Calculated properties

crystal & symmetry & theory & critical temperature T$_c$ (Coulomb pseudopotential μ* = 0.10) [K] & critical temperature T$_c$ (Coulomb pseudopotential μ* = 0.16) [K] \\
\hline
AlPd$_5$ & Pnma & PBEsol & 0.00 & 0.00 \\
Ti3GaC2 & P63/mmc & r2SCAN & 0.00 & 0.00 \\